First-principles data

crystal  symmetry  theory  remark  highest zone-center phonon [cm-1]
hexagonal LaLiSi  P63/mmc, #194  DFT (PBEsol)  without LO-TO splitting  428
cubic Li2AgIn  F-43m, #216  PET-OMAD-S (machine-learned potential)  without LO-TO splitting  352